{"compound": "rutile tin(IV) oxide", "system": "B replacing Sn", "method": "HSE", "remark": "not checked against measurements", "zero phonon line (electron capture at charge 0) [eV]": 1.46, "relaxation energy (electron capture at charge 0) [eV]": 1.20, "mean phonon energy (electron capture at charge 0) [meV]": 62, "lower bound on the Huang Rhys factor (electron capture at charge 0)": 19.6, "classical barrier to nonradiative capture (electron capture at charge 0) [eV]": 0.01}